Computed values

Crystal; System; Functional; Remark; Result
α-cristobalite SiO₂(101) surface with 4.9 single silanol groups per nm²; "O atom (in Cl4HMoO; bonded to H and Mo; donating an H bond to O) of the adsorbed product of the step O-H* + MoOCl4 → O-MoCl4(OH)*, coverage 0.61 per nm²"; r2SCAN+rVV10; the product may have lower forms; "oxygen–hydrogen bond length 1.01 Å; oxygen–molybdenum bond length 1.81 Å; H···A contact length of the donated hydrogen bond (A = O) 1.61 Å; height above the topmost non-hydrogen atom of the adsorbate-free surface 1.1 Å"
hydroxylated monoclinic HfO₂ (-111) facet with 2.3 terminal OH and 2.3 μ-OH groups per nm²; "O atom (bonded to H and S; donating an H bond to O) of intact adsorbed MeSO3H, coverage 0.76 per nm²"; r2SCAN+rVV10; at best metastable, as a reacted form is lower; "oxygen–hydrogen bond length 0.99 Å; oxygen–sulfur bond length 1.56 Å; H···A contact length of the donated hydrogen bond (A = O) 2.08 Å; height above the topmost non-hydrogen atom of the adsorbate-free surface 1.5 Å"
hydroxyl-covered (0001) face of alpha-Al₂O₃ bearing 15.3 bridged OH groups per square nanometre; "surface O atom (bonded to H and Al, and to W of the adsorbate; donating 2 H bonds to O; 0.3 Å above the adsorbate-free surface's top heavy atom) beside intact adsorbed WOF4, coverage 0.73 per nm²"; r2SCAN+rVV10; -; "oxygen–hydrogen bond length 0.99 Å; oxygen–aluminum bond length 1.92 Å; r(O_surf–W_ads) 2.29 Å; closest H···O contact among donated hydrogen bonds 1.99 Å"